GGA-PBEsol predicts that KMgIrCl6 (space group P312) has a transverse elastic wave velocity in the polycrystal of 1.696 km/s and a Debye temperature from elastic wave velocities of 189.7 K.
GGA-PBEsol predicts that PdSi2 (space group Pnnm) has a transverse elastic wave velocity in the polycrystal of 3.071 km/s and a Debye temperature from elastic wave velocities of 410.9 K.
optB86b-vdW predicts that Ca3HgO (space group Pm-3m) (remark: doubtful) has a transverse elastic wave velocity in the polycrystal of 2.685 km/s and a Debye temperature from elastic wave velocities of 315.6 K.
r²SCAN predicts that TaSn2 (space group P6222) has a transverse elastic wave velocity in the polycrystal of 2.603 km/s and a Debye temperature from elastic wave velocities of 314.1 K.
GGA-PBEsol predicts that CsKS (space group Pnma) has a transverse elastic wave velocity in the polycrystal of 1.702 km/s and a Debye temperature from elastic wave velocities of 175.1 K.
GGA-PBEsol predicts that Gd2Pt5Si2 (space group P4/mmm) has a transverse elastic wave velocity in the polycrystal of 1.996 km/s and a Debye temperature from elastic wave velocities of 259.7 K.
GGA-PBEsol predicts that ordered In0.5Ga0.5BN2 (space group I-42m) has a transverse elastic wave velocity in the polycrystal of 4.846 km/s and a Debye temperature from elastic wave velocities of 766.8 K.
HSE gives Zr2FeIr2CoGa2 (space group P-4m2) a transverse elastic wave velocity in the polycrystal of 2.904 km/s and a Debye temperature from elastic wave velocities of 391.2 K.